DFT results

crystal; case; method; remark; result
thermal atomic layer deposition of Ir on Ir(211) from IrF6 and H2, with IrF6 dosed first; doses: 10 Pa for 2 s then 100 Pa for 10 s, with 5 s purges; a mean-field microkinetic model on rev-vdW-DF2 (worse than guessing on published processes); "this model missed its lab check; every site acts as a step edge in the model; etching; that may be false, as this functional puts deposition too far uphill"; "net number of Ir atoms deposited per unit area per cycle at 200 °C -45 atoms/nm²; net number of Ir atoms deposited per unit area per cycle at 300 °C -2400 atoms/nm²; net number of Ir atoms deposited per unit area per cycle at 400 °C -18000 atoms/nm²"
IrSi deposition on the Si-terminated (011) face of IrSi (indexed with b < a < c) by thermal ALD with successive exposures to IrH(PF3)4 and SiH3Cl; doses: 10 Pa for 2 s then 100 Pa for 10 s, with 5 s purges; a mean-field microkinetic model on rev-vdW-DF2 (worse than guessing on published processes); "this model missed its lab check; growth from the precursor alone may be false; saturation is unsure, as dense layers rebuild the surface; no growth of IrSi; that may be false, as this functional puts deposition too far uphill; not yet steady"; "net number of Ir atoms deposited per unit area per cycle at 100 °C 0.00 atoms/nm²; net number of Si atoms deposited per unit area per cycle at 100 °C 0.00 atoms/nm²; net number of Ir atoms deposited per unit area per cycle at 300 °C 0.012 atoms/nm²; net number of Si atoms deposited per unit area per cycle at 300 °C 0.020 atoms/nm²"